HSE06 hybrid DFT predicts that AlB2-type zirconium diboride (strained +4.5% in shear between [11-20] and [1-100]) has a computed E_g of 0.0 eV. vdW-DF2 predicts that Cu4SnPbSe6 (Cm) has an average volume per atom of 27 A^3/atom. PET-OMat-S (machine-learned potential) predicts that the Sr-Au-In compound SrAu₄In (No. 216) has a min. optical phonon freq. at Γ (imag. as negative) of 26.18 cm⁻¹. r²SCAN+D3(BJ) predicts that K₂Sn₂Se₅S (No. 1) has an electron band mass of 0.51 mₑ. optB86b-vdW gives Zr₃Si₃N₈ (No. 166) a ΔH_f of -1.1 eV/atom. OFR2 predicts that the yttrium palladium germanide Y₂Pd₂Ge (No. 71) has a D(E) averaged from about 0.2 eV below to about 0.2 eV above E_F of 0.642 states/eV per atom. PET-OMAD-S (machine-learned potential) predicts that the Cu-Sn compound Cu₃Sn (No. 194) (biaxial ε_∥ = -1%, (0001) plane) (remark: without LO-TO splitting) has a highest optical phonon frequency at Γ of 211 cm⁻¹. r2SCAN meta-GGA predicts that Mg₃PtSi₃Ge₂ (No. 189) has a ΔH_f of -0.2 eV/atom.